{"formula": "trigonal AlSiO3", "sg": "P-31m", "xc": "diffusion Monte Carlo on cohesion (with LDA's fixed nodes, against r2SCAN)", "diffusion Monte Carlo correction to the cohesive energy [eV/atom]": 0.03}
{"formula": "cubic Ba2ZnTeO6", "sg": "Fm-3m", "xc": "diffusion Monte Carlo on cohesion (with LDA's fixed nodes, against r2SCAN)", "diffusion Monte Carlo correction to the cohesive energy [eV/atom]": -0.33}
{"formula": "monoclinic BaSe2S", "sg": "P21", "xc": "diffusion Monte Carlo on cohesion (with LDA's fixed nodes, against r2SCAN+rVV10)", "diffusion Monte Carlo correction to the cohesive energy [eV/atom]": -0.22}
{"formula": "SrCaMgP2", "sg": "P3m1", "xc": "diffusion Monte Carlo on cohesion (with LDA's fixed nodes, against r2SCAN)", "diffusion Monte Carlo correction to the cohesive energy [eV/atom]": -0.17}
{"formula": "orthorhombic MgBeTe2", "sg": "Pna21", "xc": "diffusion Monte Carlo on cohesion (with LDA's fixed nodes, against r2SCAN)", "diffusion Monte Carlo correction to the cohesive energy [eV/atom]": -0.03}
{"formula": "monoclinic MgP4", "sg": "P21/c", "xc": "diffusion Monte Carlo on cohesion (with LDA's fixed nodes, against r2SCAN)", "diffusion Monte Carlo correction to the cohesive energy [eV/atom]": -0.06}
{"formula": "monoclinic YScSi2O7", "sg": "C2", "xc": "diffusion Monte Carlo on cohesion (with LDA's fixed nodes, against r2SCAN)", "diffusion Monte Carlo correction to the cohesive energy [eV/atom]": 0.01}
{"formula": "CaY2BeO5", "sg": "Pna21", "xc": "diffusion Monte Carlo on cohesion (with LDA's fixed nodes, against r2SCAN)", "diffusion Monte Carlo correction to the cohesive energy [eV/atom]": -0.06}
{"formula": "trigonal LiBF4", "sg": "P3121", "xc": "diffusion Monte Carlo on cohesion (with LDA's fixed nodes, against r2SCAN)", "diffusion Monte Carlo correction to the cohesive energy [eV/atom]": 0.06}
{"formula": "trigonal Sr2(CN2)F2", "sg": "P-3m1", "xc": "diffusion Monte Carlo on cohesion (with LDA's fixed nodes, against r2SCAN+rVV10)", "diffusion Monte Carlo correction to the cohesive energy [eV/atom]": -0.11}
{"formula": "tetragonal SiC4H8Br4", "sg": "P-421c", "xc": "diffusion Monte Carlo on cohesion (with LDA's fixed nodes, against r2SCAN)", "diffusion Monte Carlo correction to the cohesive energy [eV/atom]": 0.04}
{"formula": "LiSi2N3", "sg": "Cmc21", "xc": "diffusion Monte Carlo on cohesion (with LDA's fixed nodes, against r2SCAN)", "diffusion Monte Carlo correction to the cohesive energy [eV/atom]": 0.06}